Computed values

Calculations on L12 Fe3Pt [Pm-3m] with rev-vdW-DF2 yield a density of states N(E) averaged over approximately EF ± 0.4 eV of 1.213 states/eV per atom, a near-EF spin polarization of -45.04 % and a largest local magnetic moment (spin contribution) of 2.682 μ_B. Experiment gives it an ordered moment of 2.7 μB (ordered fcc, for Fe).
Calculations on Sr2OPo [P4/nmm] with r²SCAN yield an average volume per atom of 28.2 Å3/atom.
Calculations on BaMoRuAs2 [I-4m2] with mBEEF yield a density of states N(E) averaged over approximately EF ± 0.2 eV of 0.831 states/eV per atom.
With rSCAN, we obtain for AlBAsSb [Pmm2] (uniaxial strain ∥ [001]: +4.5%) a density of states N(E) averaged over approximately EF ± 0.2 eV of 0.073 states/eV per atom.
With AM05, we obtain for Ti3Zn2Ga [P-3m1] a density of states N(E) averaged over approximately EF ± 0.2 eV of 0.928 states/eV per atom.
With r²SCAN, we obtain for InGa3AlSb5 [R3m] (ε_biax = +2% in the (0001) plane, all other strains zero) a frequency of the lowest Γ-point optical mode (negative values denote imaginary frequencies) of 32.01 cm⁻¹.
Calculations on Mg2Si2PSbAs2 [C2] ((001) in-plane biaxial strain of +3%) with HSE06 yield a calculated band gap of 1.56 eV.
With PBEsol, we obtain for MgHg3S4 [P3m1] a frequency of the lowest Γ-point optical mode (negative values denote imaginary frequencies) of 22.31 cm⁻¹.